compound  space group  system  functional  cleavage energy [J/m2]
SnZrS4  C2/m  freestanding sheet, 3-layer stack  PBE+D3(BJ)  0.4